Calculated properties

[hybrid DFT (HSE06)] Ba5OS4 (space group R-3m): computed least direct gap = 3.19 eV
[DFT (r2SCAN)] double perovskite La2MgGeO6, (10-14) face: ionization potential = 6.32 eV
[DFT (r2SCAN)] Ti3Au4 (space group I4/mmm) (remark: the magnetic order is undecided): largest atomic moment = 0.53 μB, magnetisation = 0.06 T, size of the spin polarisation at Fermi level = 0.00 %, lead of parallel spins over the best other order = 1 meV per magnetic atom
[DFT (r2SCAN)] OsAl3 (space group P42/mnm), (001) face (remark: may be polar): surface energy = 2.10 J/m2